Compound & Case & Functional & Remark & Result \\
\hline
amorphous SiO$_{2}$ slab bearing 4.1 OH per square nanometer of surface & those unreacted O-H bonds that were held in place (2 per cell) around the step O-H* + (O)2HfCl2* → (O)3HfCl* + HCl (earlier: HfCl4 binds at O-H and loses Cl as HCl, then the grafted group loses Cl as HCl to another O-H), 1.5 nm² surface cell & finite-field PBEsol & not checked against measurements; one small patch, and a learned potential made the glass; each bond is taken as a local mode & summed infrared intensity of their stretches (before the step, field normal to the surface) 13 km/mol \\
Si(110) covered with hydrogen except at the reacting site & those unreacted Ge-H bonds that were held in place (1 per cell) around the step SiH2Cl* → SiH* + HCl(g) (at two bonded surface atoms (Ge-SiH2Cl and Ge-H)), 1.3 nm² surface cell & finite-field PBEsol & not checked against measurements; the product may have lower forms; each bond is taken as a local mode & summed infrared intensity of their stretches (after the step, field normal to the surface) 10 km/mol \\